Simulation summary

compound & space group & system & method & remark & ΔE$_{sub}$ [eV] \\
\hline
TaNbC2 & R-3m & Sc substituting for Ta, 1 in 8 & r2SCAN meta-GGA & - & -1.1 \\
PdNiZn$_{2}$ & Pmmm & point defect $\mathrm{Au_{Pd}}$, 1-in-8 replacement & DFT (PBE) & - & 0.7 \\
InGaPAs & R3m & Sn substituting for P (next to 1 Ga and 3 In), 1 in 8 & SevenNet-l3i5 (machine-learned potential) & - & 1.1 \\
LaYNb2O8 & C2 & Mo substituting for Nb (site 2 of 2), 1 in 4 & WC & - & 3.2 \\
ordered Mg$_{0.4}$Zn$_{0.6}$O & R3m & point defect $\mathrm{Cl_{O}}$ (site 2 of 5), 1-in-15 replacement & MACE-MPA-0 (machine-learned potential) & - & 2.1 \\
LiPd$_{2}$Cu & Fm$\bar{3}$m & point defect $\mathrm{In_{Pd}}$, 1-in-16 replacement & MACE-MPA-0 (machine-learned potential) & - & -0.5 \\
Al$_{2}$Se$_{3}$ & R3 & point defect $\mathrm{Sb_{Se}}$ (site 2 of 4), 1-in-24 replacement & TPSS & doubtful: it includes the strain energy of another functional's geometry & 1.9 \\
ordered AlP$_{0.5}$As$_{0.5}$ & P3m1 & point defect $\mathrm{Te_{As}}$, 1-in-9 replacement & rSCAN & doubtful: it includes the strain energy of another functional's geometry & 1.6 \\
Sn$_{2}$Si$_{3}$GeN$_{8}$ & Pm & point defect $\mathrm{Sb_{Sn}}$ (site 1 of 2), 1-in-4 replacement & DFT (PBEsol) & - & 1.7 \\
Ba2HfZrO6 & P4/mmm & P substituting for O (next to 2 Zr), 1 in 18 & SevenNet-0 (machine-learned potential) & - & 6.7 \\
CuZnAl$_{4}$ & I422 & point defect $\mathrm{Li_{Cu}}$, 1-in-4 replacement & DFT (PBEsol) & doubtful: it includes the strain energy of another functional's geometry & 0.4 \\
Zn$_{2}$Sn$_{3}$O$_{8}$ & P6$_{3}$mc & point defect $\mathrm{In_{Zn}}$ (6-fold site), 1-in-4 replacement & DFT (PBE) & - & 0.1 \\